With the study of adsorption in HSE06 (starting from r2SCAN's structures), we obtain for a (001)-oriented surface of tetragonal Ba3Hf2O7 (space group I4/mmm) a F adsorption energy (HSE06) of 0.93 eV.